1. Ge-doped 4H-SiC (P6₃mc, 0.781% of C sites substituted, 3.8×10²⁰ cm⁻³), periodic supercell, dopant charge state q = 0, k site next to 4 Si, undoped r2SCAN cell parameters, site point group 3m, SOC not included: r2SCAN (remark: not checked against measurements; another form is close in energy, and other methods may prefer it) doped-to-undoped conduction band velocity ratio at the filling level for one electron per dopant, corrected for supercell band folding 0.97, fraction of spectral weight remaining in the unfolded conduction band at the one-electron-per-dopant filling level 94 %, contribution of germanium orbitals to the conduction band at the hypothetical Fermi surface for one electron per dopant 0.6 %, projection of the pristine host conduction band onto the atom the dopant replaces, at the Fermi energy assuming one electron per dopant 0.4 %
2. α-cristobalite SiO2(101) with NH2 at an areal density of 4.9 × 10¹⁴ cm⁻², reaction N-H* + ZrCl4 → N-ZrCl3* + HCl (first ligand exchange), cell area 1.63 nm²: HSE06-D3(BJ)//r²SCAN+rVV10 (remark: r2SCAN+rVV10 missed its lab check on barriers; the surface is metastable, as it has a lower form) Ea (from the adsorbed state) 1.15 eV, saddle-point energy relative to the reactant asymptote -0.64 eV, backward activation energy from the adsorbed product complex 0.08 eV, overall Ea (max. rise from any state to a later state, incl. desorption) 1.39 eV
3. gas-phase reaction Ru(dmae)3 → Ru(dmae)2 + dmae, dmae: 2-dimethylaminoethoxo: r²SCAN-D4//PBE0-D3(BJ) (remark: not checked against measurements; a ground state's spin is unsure) bond dissociation energy at 298 K (as an enthalpy) 245.6 kJ mol⁻¹
4. pair of neutral Kr atoms in vacuum, zero of energy at infinitely separated atoms, lowest electronic state obtained: scalar-relativistic Hartree-Fock (remark: the same calculation in r2SCAN missed its lab check on noble gases' repulsion below 80 eV) interaction energy at a separation of 1.3 Å 67.42 eV, interaction energy at a separation of 1.4 Å 49.99 eV, interaction energy at a separation of 1.5 Å 37.83 eV, interaction energy at a separation of 1.6 Å 29.17 eV, interaction energy at a separation of 1.8 Å 17.04 eV, interaction energy at a separation of 2 Å 9.681 eV